DFT results

formula; space group; system; theory; remark; ΔEf relative to the most stable Mn site (Ni-rich limit set by E_f = 0 for a native defect) [eV]; ΔEf relative to the most stable Mn site (Si-rich limit set by E_f = 0 for a native defect) [eV]; formation energy relative to the most stable Mn site, at the midpoint of the chemical potential range [eV]
NiSi (nickel monosilicide); Pnma; Mn incorporated on the Si sublattice; r2SCAN; not checked against measurements; 0.00; 3.07; 0.96